{"formula": "Na3Ta2NbO9", "sg": "P-3m1", "xc": "MACE-MPA-0 (machine-learned potential)", "bulk modulus B0 [GPa]": 184}
{"formula": "rhombohedral ordered Cd0.5Zn0.5S", "sg": "R3m", "xc": "HSE06@PBE", "theoretical VBM–CBM gap [eV]": 2.2}
{"formula": "SrAg4Sb2", "sg": "R-3m", "case": "(10-10) surface, 4.1 Å film", "xc": "PBEsol", "remark": "doubtful", "density of states within about 0.2 eV of the Fermi energy [states/eV per atom]": 0.378}
{"formula": "monoclinic Bi2Sb2S3Te3", "sg": "Cm", "case": "neutral Te on the Sb site (site 1 of 2), 30-atom cell", "xc": "PBE+D3(BJ)", "average displacement of first-nearest-neighbor atoms away from the defect site [Å]": 0.032, "maximum host-atom displacement Δr_max [Å]": 0.200}
{"formula": "C15 HfZn2", "sg": "Fd-3m", "xc": "rev-vdW-DF2", "density of states within about 0.4 eV of the Fermi energy [states/eV per atom]": 0.913}
{"formula": "WMo3", "sg": "Cmmm", "xc": "SevenNet-0 (machine-learned potential)", "atomic volume [Å^3/atom]": 16}
{"formula": "orthorhombic Pd5PtSi3 (010) surface", "sg": "Amm2", "case": "11.1 Å film", "xc": "PBEsol", "specific surface energy [J/m²]": 1.7}
{"formula": "cubic ZnLi2Ge", "sg": "F-43m", "case": "In substitutional on Zn, 1 in 8", "xc": "PBEsol", "remark": "doubtful", "density of states within about 0.4 eV of the Fermi energy [states/eV per atom]": 0.159}
{"formula": "Ca2ZnP2", "sg": "I4/mmm", "case": "Na substituting for Ca, 1 in 10", "xc": "PBEsol", "cell length a [Å]": 4.105, "lattice parameter c [Å]": 14.87, "average nearest-neighbor distance at the 5-coordinate dopant site [Å]": 2.968, "relative variation of the volume per atom [%]": -0.215}
{"formula": "monoclinic In2Li2SeS3", "sg": "C2", "case": "neutral missing Se atom, 48-atom cell, from the pure elements", "xc": "PBEsol", "E_form [eV]": 2.0}
{"formula": "trigonal Al3Pt2 (10-10) surface", "sg": "P-3m1", "case": "7.3 Å film", "xc": "PBE", "theoretical VBM–CBM gap [eV]": 0.0}
{"formula": "HfZr2CN2", "sg": "P3m1", "case": "neutral Zr vacancy (next to 6 N), 24-atom cell", "xc": "BLYP", "density of states within about 0.4 eV of the Fermi energy [states/eV per atom]": 0.189}